First-principles data

Na2YSbTe4 [P2/m] was studied in DD-r²SCANH, where its calculated minimum vertical band gap equals 1.883 eV. InAl2P2As [I-4m2] was studied in PBEsol on HSE06 bands+SOC, where its basal-plane hole mobility at room temperature equals 237.6 cm² V⁻¹ s⁻¹, its 300 K hole mobility along the crystallographic c axis equals 180.2 cm² V⁻¹ s⁻¹, its ⟨μh⟩ in the strained plane (300 K) equals 208.9 cm² V⁻¹ s⁻¹ and its mobility of holes along the normal to the strained plane at room temperature equals 237.6 cm² V⁻¹ s⁻¹. Ti2MoGa2 [C2/m] was studied in DFT-PBEsol, where its E_form equals -0.34 eV/atom. Y2AuPd [Fm-3m] (on the lattice of Y2RhPd) was studied in DFT-PBEsol, where its electron-phonon resistivity at 300 K equals 21.1 micro-ohm cm. Within M05, Li2YO6I [R-3] (at 8 GPa) is found to have a calculated minimum vertical band gap of 6.567 eV. RbCdClBr2 [P21/m] (-1.5% (001) biaxial strain) was studied in PET-OMAD-S (machine-learned potential), where its strain energy equals 0.899 meV/atom and its mean in-plane stress σ∥ (positive = tensile) equals -0.310 GPa. KLaCs2I6 [R3] (on the lattice of KLaTl2I6) was studied in DFT-r2SCAN (remark: without LO-TO splitting), where its highest Γ-point phonon frequency equals 158 cm^-1. Within DFT-PBEsol, dhcp Pd (+1.6% [11-20] uniaxial strain) is found to have a frequency of the lowest Γ-point optical mode (negative values denote imaginary frequencies) of 54.64 cm^-1. C15b MgCu4Sn (+2% (001) biaxial strain) was studied in AM05, where its calculated band gap equals 0.00 eV. Zn2Sb2O7 [C2/m] was studied in Hartree-Fock (remark: without LO-TO splitting), where its highest Γ-point phonon frequency equals 1022 cm^-1. Within MACE-MPA-0 (machine-learned potential), Mg6NiPtPd4 [I4/mmm] (remark: doubtful: it relaxed to a cell whose proportions differ from the given one's by over 8%) is found to have a G_VRH of 33.98 GPa, a Hill Young's modulus EH of 90.85 GPa, a maximum zone-centre phonon frequency ω_max of the modelled cell of 283.5 cm^-1, a ΔH_mix relative to Mg3PtPd2 (P4/mmm) and Mg3NiPd2 (P4/mmm) of -8.157 meV/atom, a Poisson's ratio (Hill) of 0.337 and a longitudinal wave speed cL in a polycrystal of 4.361 km/s. Within DFT-HSE06, ordered HgS0.75Te0.25 [P-4m2] (remark: doubtful: it includes the strain energy of another functional's geometry) is found to have an E_form of -0.23 eV/atom. Within DFT-PBEsol, ordered AuGa0.5Al0.5O2 [Pnnm] (remark: doubtful) is found to have a κl,avg (300 K) of 20.94 W m⁻¹ K⁻¹ and an average κL at room temperature (isotopically pure) of 21.05 W m⁻¹ K⁻¹. Within v2-sregTM, AuCuAl2Te4 [I-42m] is found to have a calculated minimum vertical band gap of 0.710 eV. Within DFT-PBEsol, Ti4C3O [Cmmm] is found to have an electron-phonon resistivity at 300 K of 15.4 micro-ohm cm. In the lab, unstrained GeO2 (hexagonal, quartz type, P3121) shows a band gap of 6.6 eV. α-quartz GeO2 (+0.8% [1-100] uniaxial strain) was studied in mBEEF, where its calculated band gap equals 4.20 eV.